First-principles data

| Crystal | Space group | System | Method | Remark | E_form [eV] |
|---|---|---|---|---|---|
| TiTa₃V₈ | P3m1 | neutral vacancy on the vanadium sublattice (site 2 of 4), 36-atom cell, from the pure elements | r2SCAN+SOC | - | 2.3 |
| V₁₅Co | Cmmm | neutral vacancy on the vanadium sublattice (site 2 of 7), 32-atom cell, Co-rich | r2SCAN | - | 3.0 |
| Ba₂Mg₄GaSn₃ | P4̄m2 | neutral vacancy on the magnesium sublattice (site 2 of 3), 30-atom cell, from the pure elements | SevenNet-0 (machine-learned potential) | doubtful: the cell's symmetry or starting geometry may have kept it from a lower structure | 1.0 |
| Ti₈N₄O | P4̄m2 | neutral vacancy on the nitrogen sublattice (site 3 of 3), 26-atom cell, from the pure elements | LDA | doubtful: it includes the strain energy of another functional's geometry | 5.0 |
| Na2CdSnCl6 | R3 | neutral Na vacancy (site 2 of 2), 40-atom cell, from the pure elements | HSE06 | doubtful: it includes the strain energy of another functional's geometry | 4.2 |
| RhFeNi₂O₆ | R3 | neutral nickel on the rhodium site, 40-atom cell, from the pure elements | r2SCAN | - | 0.1 |
| VCo₄Al₅ | P4/mmm | neutral vacancy on the cobalt sublattice (site 2 of 2), 40-atom cell, from the pure elements | r2SCAN | - | 1.3 |
| Sn₂Ge₅Si | Pmm2 | neutral vacancy on the germanium sublattice (site 3 of 5), 32-atom cell, from the pure elements | PET-OMat-S (machine-learned potential) | - | 2.1 |
| HfSnS₂Te₂ | P3m1 | neutral tellurium on the sulfur site (next to 3 Hf), 24-atom cell, from the pure elements | r2SCAN+rVV10 | doubtful: it includes the strain energy of another functional's geometry | 1.4 |
| YPt₂Al | R3̄m | neutral aluminum on the platinum site, 32-atom cell, from the pure elements | HSE06 | doubtful: it includes the strain energy of another functional's geometry | 1.1 |
| CsAuTe2Se | C2/c | neutral Cs vacancy, 40-atom cell, from the pure elements | r2SCAN | - | 3.3 |
| K₂SrSnBr₆ | R3 | neutral native potassium interstitial, 30-atom cell, from the pure elements | LDA | doubtful: it includes the strain energy of another functional's geometry | -0.5 |